Calculated properties

Formula; Space group; Case; Theory; Result
Bi2GeO5; Cmc21; -; r²SCAN; "depth of the self-trapped hole's level 1.16 eV; hole self-trapping energy 0.38 eV"
orthorhombic calcium metagermanate perovskite; -; (0 0 1) slab; r²SCAN; surface energy 1.33 J/m²